Simulation summary

Crystal; Space group; System; Functional; Result
KNaCdTe2; I-4m2; -; SCAN+rVV10; electron effective mass 0.17 mₑ
ordered In0.2Al0.8P0.6As0.4; I-4m2; -; DFT (r2SCAN); cell volume per atom 22.4 Å³/atom
Sn2GeSi2; R-3m; +1.6% biaxial strain in the (0001) plane, other dimensions held; DFT-PBEsol; min. optical phonon freq. at Γ (imag. as negative) 30.78 1/cm
CdInAlSe4; I-4; -; BLYP; calculated E_g 1.19 eV